Calculated properties

crystal; system; method; remark; net per-cycle Rh growth at 400 °C [atoms/nm²]; net per-cycle Si growth at 400 °C [atoms/nm²]
[RhCl(PF3)2]2/purge/SiH2I2/purge sequence for thermal RhSi ALD on MnP-structured RhSi(011) with Si termination (cell axes b < a < c); doses: 10 Pa for 2 s then 100 Pa for 10 s, with 5 s purges; a mean-field microkinetic model on RPBE//rev-vdW-DF2 (worse than guessing on published processes); "this model missed its lab check; growth from the precursor alone may be false; some by-products' volatility is assumed; saturation is unsure, as dense layers rebuild the surface; self-limited growth, off the film's composition; the amount may depend on the film's assumed reach"; 2.0; 1.2